Cu2SiS3 (Cmc2_1)
functional: r2SCAN meta-GGA
remark: signs depend on the cell's orientation
SHG coefficient d33: -0.61 pm/V

Ag2InAlO4 (P-3m1)
functional: r2SCAN + spin-orbit coupling
remark: The undoped crystal's own electrons and holes change the coefficient by 10 μV/K or more up to 10¹⁸ per cm³ at 900 K, and the second set's often at heavier doping and lower temperature too. Those values hang on the gap, and on giving electrons and holes the same relaxation time. r2SCAN usually makes a gap too narrow. HSE06 gives these bands a gap of 2.03 eV
undoped electrical conductivity over relaxation time at 600 K: 0.00027 ×10¹⁸ per Ω m s

Ba2Au4Ge5 (Fmmm)
functional: r2SCAN meta-GGA
Vzz(Au): -13.6 ×10²¹ V/m²
electric field gradient asymmetry η at the gold nucleus: 0.83

Pd3Pt3Sn2 (Pmmm)
functional: r2SCAN meta-GGA
width of the hyperbolic region: 0.00 eV

IrNb/amorphous SiO2 interface
functional: r2SCAN meta-GGA
remark: a learned potential made the glass
rigid work of separation: 1.716 J m⁻²

AgMnPtO6 (C2/c)
functional: r2SCAN meta-GGA
density of states at the Fermi level: 0.53 per eV per atom
bare linear specific-heat coefficient γb: 11.25 mJ/(mol K²)
Fermi-level DOS including spin-orbit effects: 0.53 per eV per atom

spodumene (LiAlSi2O6), antisite Si on the Al sublattice (Si_Al), at the defect's most favorable μ limit
functional: r2SCAN with HSE06 band edges
midgap formation energy: 0.57 eV

K2HgSnI6 (R3)
functional: r2SCAN+rVV10
Vzz(Hg): 47.7 ×10²¹ V/m²
electric field gradient asymmetry η at the mercury nucleus: 0.00
magnitude of the Hg quadrupole coupling constant: 446 MHz
highest zero-field quadrupole resonance frequency of the Hg nuclei: 223 MHz

BaAuSb3 (P2_1/m)
functional: r2SCAN+rVV10
Vzz(Au): -8.20 ×10²¹ V/m²
electric field gradient asymmetry η at the gold nucleus: 0.48
magnitude of the Au quadrupole coupling constant: 109 MHz
highest zero-field quadrupole resonance frequency of the Au nuclei: 56.3 MHz

cubic PbSe(100) grown on cubic AgSbF6(100)
functional: r2SCAN+rVV10 with HSE06 band edges
remark: this method missed its lab check
conduction band offset Ec(PbSe) − Ec(AgSbF6): -0.05 eV

MnPt2Ag (P4/mmm)
functional: r2SCAN + spin-orbit coupling
μ_orb of Mn (spins ∥ c): 0.037 Bohr magnetons
Mn orbital moment for magnetization along the b axis: 0.037 Bohr magnetons

KCeUS4 (Imma)
functional: r2SCAN+rVV10
theoretical band gap in the presence of spin-orbit coupling: 0.12 eV

monoclinic ZrO2, Ge–Si complex (Ge_Zr–Si_Zr)
functional: r2SCAN meta-GGA
remark: some electrons of Ge_Zr–Si_Zr(-4) may be the host's own; a level of Ge_Zr–Si_Zr may be missing
ε(-2/-4) − Ev: 4.51 eV

Cu2Sn2Cl7 (C2/m)
functional: r2SCAN+rVV10 shifted to the HSE06 gap
theoretical absorption onset energy minus bandgap: 0.17 eV

Cu3N (Pm-3m), Cd on Cu's site
functional: r2SCAN with HSE06 band edges
remark: further charges may be stable
Ec − ε(+1/-1): 0.03 eV

Rb4IrO6 (R-3c)
functional: r2SCAN meta-GGA
Vzz(Ir): 22.7 ×10²¹ V/m²
electric field gradient asymmetry η at the iridium nucleus: 0.16
magnitude of the Ir quadrupole coupling constant: 448 MHz
highest zero-field quadrupole resonance frequency of the Ir nuclei: 225 MHz